According to HSE, Cr on Hf's site in monoclinic HfO2 [P21/c] (net spin 1 μB at charge +1 and 2 μB at charge 0) (remark: such energies were too low in their lab check) has a vertical PL energy, conduction band electron captured by the defect at q = +1 of 3.73 eV.